First-principles data

Within revTPSS, a freestanding sheet of W<sub>2</sub>S<sub>3</sub>Se [No. 7] (number of layers: 1) is found to have a calculated E<sub>g</sub> of 1.86 eV.